DFT results

formula; symmetry; system; functional; frequency of the lowest Γ-point optical mode (negative values denote imaginary frequencies) [1/cm]
TiNbCo4; Pmma; -; PET-OMat-S (machine-learned potential); 25.07
AlPS4; I222; +0.8% biaxial strain in the (001) plane; rev-vdW-DF2; 76.71
NaYZr2O6; Amm2; -; PBE; -82.60
Li6ZnO4; P42/nmc; +0.5% biaxial strain in the (001) plane; rigid-ion Morse (force field); 151.0